Calculated properties

r2SCAN predicts that a lead-for-tin substitution in hexagonal Cu10Sn3 [#176] (1 out of 6) has a unit cell dimension a of 7.291 angstrom, a unit-cell parameter c of 7.902 angstrom, a ⟨dNN⟩ (dopant site, 13-fold coordination) of 2.827 angstrom and a relative change in volume per atom of 1.124 %.
PBEsol predicts that tetragonal CsNa2TaS4 [#121] has a cell volume per atom of 28.7 A^3/atom.
PET-OMat-S (machine-learned potential) predicts that a neutral germanium vacancy defect (next to 6 Fe and 3 Mn) in hexagonal MnFeGe [#189] (27-atom supercell, referenced to the pure elements) (remark: doubtful) has a defect formation energy of 1.99 eV.
HSE06 gives monoclinic Pb2HgO2Cl2 (110) [#12] (7.3 Å thick layer) a surface energy per unit area of 0.21 J/m2.